β-silicon carbide, boron–aluminum complex (B<sub>C</sub>–Al<sub>Si</sub>), 3C polytype, charge -1, spin 1/2, about C3v symmetry, nucleus: Si with 3 C at 1.89 to 1.91 Å and 1 B at 1.91 Å, 1.91 Å from the atom with the most spin, mean of 3 alike / r2SCAN on HSE06 geometries (remark: the isotropic part lacks core polarization) / isotropic HFCC of ²⁹Si: 19.0 MHz / A<sub>dip</sub>(²⁹Si) (A∥ = A<sub>iso</sub> + 2A_dip): -1.57 MHz
diamond cubic Si (space group Fd-3m), In on Si's site next to interstitial Cr, charge +1, spin 2, about Cs symmetry, nucleus: Si with 4 Si at 2.33 to 2.41 Å and 1 Cr at 2.56 Å, 2.56 Å from the atom with the most spin / PBEsol on HSE06 geometries (remark: the isotropic part lacks core polarization) / isotropic HFCC of ²⁹Si: 5.50 MHz / A<sub>dip</sub>(²⁹Si) (A∥ = A<sub>iso</sub> + 2A_dip): 0.94 MHz